Calculated properties

r²SCAN ΔSCF on r²SCAN+rVV10 geometries predicts that a C atom (in C3H6O2; bonded to 3 H and C) of reacted EtCOOH (turned into C4H9O2 (with CH3 from the slab, on Si)) on (101) surface of α-cristobalite SiO2 bearing 2.4 trimethylsiloxy and 2.4 OH groups per square nanometer (coverage 0.61 per nm²) (remark: not checked against measurements; one of several forms of this termination; other products may be lower) has a core-level C 1s binding-energy shift (relative to C bonded to 3 H and C in gaseous EtCOOH) of -1.78 eV, an initial-state part of the C 1s shift (relative to C bonded to 3 H and C in gaseous EtCOOH) of -0.70 eV and a final-state (screening) part of the C 1s shift (relative to C bonded to 3 H and C in gaseous EtCOOH) of -1.08 eV.